Calculated properties

Crystal	Space group	System	Functional	Remark	Electron effective mass [m_e]
ordered Mo0.75W0.25S2	#44	under uniaxial strain of +1.5% in the [100] direction, other dimensions fixed	GFN1-xTB (tight binding)	doubtful: it relaxed to a cell whose proportions differ from the given one's by over 8%	0.81
half-Heusler TiCoSb	#216	at 2 GPa	LDA+U+SOC	-	1.68
Cu2AlGaO4	P-3m1	-	LDA	-	0.55
ordered Hf0.5Zr0.5O2	#11	-0.8% (001) biaxial strain	PBEsol	-	0.80